We ran PBE on HfO₂ (C2/m, monoclinic) (biaxial ε_∥ = -0.8%, (100) plane) and found that its energy difference ΔE with respect to the unstrained lattice is 1.702 meV atom⁻¹ and its mean in-plane stress σ_∥ (positive = tensile) is -2.162 GPa. We ran PET-OMat-S+D3(BJ) (machine-learned potential) on CdHgSTe (P3m1, trigonal) (biaxial ε_∥ = +1.6%, (0001) plane) and found that its energy difference ΔE with respect to the unstrained lattice is 3.181 meV atom⁻¹ and its mean in-plane stress σ_∥ (positive = tensile) is 1.046 GPa. When ordered NbAs₀.₁₂₅P₀.₈₇₅ (C2, monoclinic) (biaxial ε_∥ = +1.5%, (001) plane) is calculated with PBE, the energy difference ΔE with respect to the unstrained lattice is 8.705 meV atom⁻¹ and the mean in-plane stress σ_∥ (positive = tensile) is 5.809 GPa. We ran MACE-MPA-0 (machine-learned potential) on Mn₃S₄ (Fd3̄m, cubic) (+3.6% (111) biaxial strain, out-of-plane dimension fixed) and found that its energy difference ΔE with respect to the unstrained lattice is 8.662 meV atom⁻¹ and its mean in-plane stress σ_∥ (positive = tensile) is 1.902 GPa. When In₅GaN₆ (Cm, monoclinic) (+0.8% uniaxial strain parallel to [001]) is calculated with LDA, the energy difference ΔE with respect to the unstrained lattice is 0.365 meV atom⁻¹ and the uniaxial stress σ (positive in tension) is 1.230 GPa. When ordered Hf₀.₅Ti₀.₅O₂ (P2₁/m, monoclinic) (+2.4% uniaxial strain parallel to [010]) is calculated with PBEsol, the energy difference ΔE with respect to the unstrained lattice is 3.255 meV atom⁻¹ and the uniaxial stress σ (positive in tension) is 4.319 GPa. We ran rigid-ion Morse (force field) on Li2SrSiO4 (P3121) (+2.25% shear strain between [11-20] and [1-100]) and found that its energy difference ΔE with respect to the unstrained lattice is 0.812 meV atom⁻¹ and its shear component of the stress tensor is 0.992 GPa. When ordered Sb₂Se₁.₅Te₁.₅ (Pmn2₁, orthorhombic) (biaxial ε_∥ = -1%, (010) plane) is calculated with PBE+D3(BJ), the energy difference ΔE with respect to the unstrained lattice is 1.398 meV atom⁻¹ and the mean in-plane stress σ_∥ (positive = tensile) is -0.761 GPa. We ran PET-OMAD-S (machine-learned potential) on Ti₃AlC₂ (P6₃/mmc, hexagonal) (biaxial ε_∥ = -3%, (0001) plane) and found that its energy difference ΔE with respect to the unstrained lattice is 26.86 meV atom⁻¹ and its mean in-plane stress σ_∥ (positive = tensile) is -12.05 GPa. When ordered MoS₀.₅Te₁.₅ (P3m1, trigonal) (biaxial ε_∥ = +1%, (0001) plane) is calculated with rev-vdW-DF2, the energy difference ΔE with respect to the unstrained lattice is 2.324 meV atom⁻¹ and the mean in-plane stress σ_∥ (positive = tensile) is 1.685 GPa. When alpha-BiI (shear strain of +3.6% between the [010] and [100] directions) is calculated with PBE+D3(BJ), the energy difference ΔE with respect to the unstrained lattice is 2.737 meV atom⁻¹ and the shear component of the stress tensor is 0.615 GPa. When Ti2NbCN2 (P-3m1) (-3% biaxial strain in the (0001) plane) is calculated with PBEsol, the energy difference ΔE with respect to the unstrained lattice is 30.12 meV atom⁻¹ and the mean in-plane stress σ_∥ (positive = tensile) is -16.50 GPa. We ran PBEsol on cubic CsPbBr₃ (Pm3̄m, cubic) (-2.4% uniaxial strain parallel to [111]) and found that its energy difference ΔE with respect to the unstrained lattice is 0.882 meV atom⁻¹ and its uniaxial stress σ (positive in tension) is -0.275 GPa. When ordered W₀.₅Mo₀.₅Se₂ (Pmma, orthorhombic) (biaxial ε_∥ = +2%, (100) plane) is calculated with MACE-MPA-0+D3(BJ) (machine-learned potential), the energy difference ΔE with respect to the unstrained lattice is 11.49 meV atom⁻¹ and the mean in-plane stress σ_∥ (positive = tensile) is 4.358 GPa. We ran LDA on ordered Si₀.₂₅Ge₀.₇₅ (P4̄m2, tetragonal) (biaxial ε_∥ = +2.4%, (001) plane) and found that its energy difference ΔE with respect to the unstrained lattice is 10.98 meV atom⁻¹ and its mean in-plane stress σ_∥ (positive = tensile) is 3.333 GPa. When Ta₃VC₄ (P2₁/m, monoclinic) (+2% (001) biaxial strain, out-of-plane dimension fixed) is calculated with PET-OMAD-S (machine-learned potential), the energy difference ΔE with respect to the unstrained lattice is 16.85 meV atom⁻¹ and the mean in-plane stress σ_∥ (positive = tensile) is 12.46 GPa. When TiGeSi₂N₄O₂ (P1, triclinic) (-2.4% uniaxial strain parallel to [010]) is calculated with MACE-MPA-0 (machine-learned potential), the energy difference ΔE with respect to the unstrained lattice is 3.598 meV atom⁻¹ and the uniaxial stress σ (positive in tension) is -3.518 GPa. We ran GFN1-xTB (tight binding) on SnSi₂ (I4̄m2, tetragonal) (-2.25% (001) biaxial strain, out-of-plane dimension fixed) and found that its energy difference ΔE with respect to the unstrained lattice is 13.61 meV atom⁻¹ and its mean in-plane stress σ_∥ (positive = tensile) is -4.057 GPa. We ran PBE on MgO (Pm3̄n, cubic) (-3% (001) biaxial strain, out-of-plane dimension fixed) and found that its energy difference ΔE with respect to the unstrained lattice is 21.43 meV atom⁻¹ and its mean in-plane stress σ_∥ (positive = tensile) is -7.957 GPa. We ran MACE-MPA-0 (machine-learned potential) on 24R-SiC (biaxial ε_∥ = +3%, (0001) plane) and found that its energy difference ΔE with respect to the unstrained lattice is 32.40 meV atom⁻¹ and its mean in-plane stress σ_∥ (positive = tensile) is 15.49 GPa. When ordered Sn₀.₁₂₅Si₀.₃₇₅Ge₀.₅ (Cm, monoclinic) (biaxial ε_∥ = +0.8%, (001) plane) is calculated with PET-MAD-S 1.6 (machine-learned potential), the energy difference ΔE with respect to the unstrained lattice is 1.485 meV atom⁻¹ and the mean in-plane stress σ_∥ (positive = tensile) is 1.228 GPa. When InGaAl₃P₅ (Imm2, orthorhombic) (biaxial ε_∥ = +1.2%, (010) plane) is calculated with PET-OMat-S (machine-learned potential), the energy difference ΔE with respect to the unstrained lattice is 3.098 meV atom⁻¹ and the mean in-plane stress σ_∥ (positive = tensile) is 1.872 GPa. When Ba₃SrNb₂O₉ (P6₃/mmc, hexagonal) (biaxial ε_∥ = -0.75%, (0001) plane) is calculated with PBE, the energy difference ΔE with respect to the unstrained lattice is 1.108 meV atom⁻¹ and the mean in-plane stress σ_∥ (positive = tensile) is -1.266 GPa. When TaNbCN (R3m, rhombohedral) (+2% (0001) biaxial strain, out-of-plane dimension fixed) is calculated with MACE-MPA-0 (machine-learned potential), the energy difference ΔE with respect to the unstrained lattice is 17.20 meV atom⁻¹ and the mean in-plane stress σ_∥ (positive = tensile) is 11.58 GPa. When ordered Sn₀.₂₅Si₀.₂₅Ge₀.₅ (P4̄m2, tetragonal) (+1.5% (100) biaxial strain, out-of-plane dimension fixed) is calculated with GFN1-xTB (tight binding), the energy difference ΔE with respect to the unstrained lattice is 5.624 meV atom⁻¹ and the mean in-plane stress σ_∥ (positive = tensile) is 2.264 GPa. We ran PET-OMAD-S+D3(BJ) (machine-learned potential) on LiInBr2I2 (P2/m) (-1% biaxial strain in the (100) plane) and found that its energy difference ΔE with respect to the unstrained lattice is 0.914 meV atom⁻¹ and its mean in-plane stress σ_∥ (positive = tensile) is -0.549 GPa. When CoCdSb₂S₂ (Pm, monoclinic) (biaxial ε_∥ = -3%, (001) plane) is calculated with LDA (remark: doubtful), the energy difference ΔE with respect to the unstrained lattice is 17.06 meV atom⁻¹. We ran PET-OMat-S (machine-learned potential) on a freestanding sheet of HfSnS₂Te₂ (uniaxial ΔL/L_0 = -3% along the in-plane direction orthogonal to a shortest lattice vector) and found that its energy difference ΔE with respect to the unstrained lattice is 2.890 meV atom⁻¹ and its uniaxial stress as force per unit width (positive for tension) is -0.787 N/m. When SnWO₅ (Pm, monoclinic) (+1.5% (001) biaxial strain, out-of-plane dimension fixed) is calculated with SevenNet-0 (machine-learned potential), the energy difference ΔE with respect to the unstrained lattice is 7.902 meV atom⁻¹ and the mean in-plane stress σ_∥ (positive = tensile) is 5.717 GPa. When MgScPtSi (P63mc) (-4.5% uniaxial strain along [1-100], other dimensions held) is calculated with PET-MAD-S 1.6 (machine-learned potential), the energy difference ΔE with respect to the unstrained lattice is 26.46 meV atom⁻¹ and the uniaxial stress σ (positive in tension) is -11.34 GPa. We ran PBE on Cu₃In₂AlO₆ (C2/m, monoclinic) (+4.5% uniaxial strain parallel to [001]) and found that its energy difference ΔE with respect to the unstrained lattice is 7.606 meV atom⁻¹ and its uniaxial stress σ (positive in tension) is 4.494 GPa. When Hf2ZrTi2N5 (Cm) (+2.4% biaxial strain in the (010) plane) is calculated with PET-OMat-S (machine-learned potential), the energy difference ΔE with respect to the unstrained lattice is 19.40 meV atom⁻¹ and the mean in-plane stress σ_∥ (positive = tensile) is 10.99 GPa.